DFT results

With HSE06 hybrid DFT, we obtain for a sheet of PbBr2 a CBM depth below vacuum of 3.8 eV.
Calculations on the (11-20) surface of magnesium zinc oxide MgZn₂O₃ (P3m1, trigonal) (9.6 Å film) with HSE06@PBE yield a CBM depth below vacuum of 3.6 eV.
As measured, S2Sn (P-3m1) has an electron affinity of 4.16 eV (single crystal, 300 K, slight surface contamination, possible band bending, XPS and IPES). Calculations on a 2D sheet of 2H-S₂Sn (3 layers) with HSE06 hybrid DFT yield a CBM depth below vacuum of 4.9 eV.
With HSE06 hybrid DFT, we obtain for the (11-20) surface of scandium aluminum nitride Sc₃AlN₄ (R-3m, rhombohedral) (7.7 Å film) a CBM depth below vacuum of 2.6 eV.
With DFT-LDA, we obtain for a 2D sheet of SSeW (R3m, rhombohedral) (4 layers) (remark: doubtful) a CBM depth below vacuum of 3.5 eV.
With HSEsol, we obtain for scheelite-type INaO₄(001) surface (8.5 Å film) a CBM depth below vacuum of 5.4 eV.
With PBE+D3(BJ), we obtain for a 2D sheet of GaInSSe (P3m1, trigonal) (2 layers) a CBM depth below vacuum of 4.7 eV.
Calculations on the (100) surface of barium hafnium telluride BaHfTe₃ (Pnma, orthorhombic) (4.0 Å film) with DFT (PBEsol) yield a CBM depth below vacuum of 4.4 eV.